Calculated properties

compound  space group  case  theory  remark  surface energy [J/m²]
Sr4In2Ga  R-3m  (10-11) surface, 4.8 Å film  r2SCAN+D4  -  0.65
Zn$_{3}$Mg$_{2}$S$_{4}$Se(010)  Imm2  film thickness 7.8 Å  MACE-MPA-0+D3(BJ) (machine-learned potential)  -  0.66
V$_{2}$La$_{3}$N$_{6}$(101)  I4/mmm  film thickness 7.6 Å  HSE  doubtful: it includes the strain energy of another functional's geometry  1.22
Cd$_{2}$OS(010)  Cm  film thickness 5.8 Å  GGA-PBEsol  -  0.56
ordered Sr$_{0.5}$Ca$_{2.5}$Zn$_{2}$(110)  P4/mmm  film thickness 5.2 Å  PET-OMat-S (machine-learned potential)  -  0.47
GaRh$_{2}$Sc$_{4}$(0001)  R-3m  film thickness 21.8 Å  r²SCAN  -  1.10
Cs3F2Cl  P-3m1  (10-10) surface, 15.2 Å film  SevenNet-l3i5 (machine-learned potential)  -  0.27
Co5Cu2  R-3m  (11-20) surface, 3.7 Å film  MEAM (force field)  -  1.93
AuURbSe$_{3}$(110)  Cmcm  film thickness 11.9 Å  r²SCAN  doubtful: it includes the strain energy of another functional's geometry  0.45
Ta2Co2AlSb  I-42d  (110) surface, 8.2 Å film  SevenNet-l3i5 (machine-learned potential)  -  1.64
Ga$_{2}$Ni$_{4}$La$_{2}$Ca(010)  C2/m  film thickness 4.1 Å  BEEF-vdW  doubtful: it includes the strain energy of another functional's geometry  1.02
GaY$_{2}$Si$_{2}$(100)  Immm  film thickness 4.0 Å  PET-OMAD-S (machine-learned potential)  -  1.22